{"compound": "ordered GeS0.25Te0.75", "space_group": "R3m", "method": "HSE06", "formation energy [eV/atom]": -0.06}
{"compound": "MgPb3S4", "space_group": "C2/m", "method": "PET-OMat-S (machine-learned potential)", "formation energy [eV/atom]": -0.73}
{"compound": "MnNiSi4", "space_group": "P4/mmm", "method": "PBEsol", "formation energy [eV/atom]": -0.38}
{"compound": "Sc2ZrCo3", "space_group": "P4/mmm", "method": "MACE-MPA-0 (machine-learned potential)", "formation energy [eV/atom]": -0.35}
{"compound": "NiAg3", "space_group": "P4/nmm", "method": "optPBE-vdW", "remark": "doubtful: it includes the strain energy of another functional's geometry", "formation energy [eV/atom]": 0.11}
{"compound": "CaCd2AsSb", "space_group": "P3m1", "method": "optPBE-vdW", "formation energy [eV/atom]": -0.53}
{"compound": "Pb4CaO5", "space_group": "I4/m", "method": "MACE-MPA-0 (machine-learned potential)", "formation energy [eV/atom]": -1.55}
{"compound": "Au2PSe", "space_group": "R-3m", "method": "r2SCAN", "formation energy [eV/atom]": 0.13}
{"compound": "Mg2ZrSnN4", "space_group": "P2/m", "method": "PBEsol", "formation energy [eV/atom]": -0.91}
{"compound": "AuAlS2", "space_group": "P42/m", "method": "PBEsol", "remark": "doubtful: it relaxed to a cell whose proportions differ from the given one's by over 8%", "formation energy [eV/atom]": -0.65}
{"compound": "Co2Ni", "space_group": "C2/m", "method": "PBEsol", "formation energy [eV/atom]": 0.00}
{"compound": "SnHg2STe2", "space_group": "Imm2", "method": "r2SCAN", "formation energy [eV/atom]": -0.15}